First-principles data

1. gaseous TeMe(NiPr2), name: (diisopropylamido)(methyl)tellurium: G0W0@ωB97X-D3(BJ)//ωB97X-D3(BJ) (remark: not checked against measurements) binding energy of occupied level 14 (counted from the highest, with levels of like energy grouped) 16.2 eV, binding energy of occupied level 15 (counted from the highest, with levels of like energy grouped) 17.2 eV, binding energy of occupied level 16 (counted from the highest, with levels of like energy grouped) 19.3 eV, binding energy of occupied level 17 (counted from the highest, with levels of like energy grouped) 19.7 eV, binding energy of occupied level 18 (counted from the highest, with levels of like energy grouped) 22.2 eV, binding energy of occupied level 19 (counted from the highest, with levels of like energy grouped) 22.6 eV
2. gaseous SnH3(OSiMe3), name: trihydrido(trimethylsiloxo)tin: G0W0@ωB97X-D3(BJ)//ωB97X-D3(BJ) (remark: not checked against measurements) binding energy of occupied level 14 (counted from the highest, with levels of like energy grouped) 29.0 eV
3. gaseous ZnEt(CF3), name: ethyl(trifluoromethyl)zinc: G0W0@ωB97X-D3(BJ)//ωB97X-D3(BJ) (remark: not checked against measurements) binding energy of occupied level 14 (counted from the highest, with levels of like energy grouped) 20.5 eV, binding energy of occupied level 15 (counted from the highest, with levels of like energy grouped) 22.7 eV, binding energy of occupied level 16 (counted from the highest, with levels of like energy grouped) 24.2 eV, binding energy of occupied level 17 (counted from the highest, with levels of like energy grouped) 37.3 eV, binding energy of occupied level 18 (counted from the highest, with levels of like energy grouped) 39.6 eV
4. gaseous Ge(OEt)2, name: diethoxogermanium: G0W0@ωB97X-D3(BJ)//ωB97X-D3(BJ) (remark: not checked against measurements) binding energy of occupied level 14 (counted from the highest, with levels of like energy grouped) 20.4 eV, binding energy of occupied level 15 (counted from the highest, with levels of like energy grouped) 23.9 eV, binding energy of occupied level 16 (counted from the highest, with levels of like energy grouped) 30.3 eV